DFT results

Compound, Symmetry, System, Functional, Remark, Result
rhombohedral Pb3CdSe3Te, R3m, -, mBEEF, -, calculated smallest direct gap 1.847 eV
tetragonal AlRh2Ta, P4/mmm, in the WRh2Al lattice, PBEsol, without LO-TO splitting, highest zone-center phonon 357 cm-1
hexagonal GeSiC2, P-6m2, under 1.5 GPa, r2SCANh, -, calculated smallest direct gap 2.396 eV
orthorhombic Pt2LaSrGe6, Amm2, -, HISS, -, volume 20.1 Å³/atom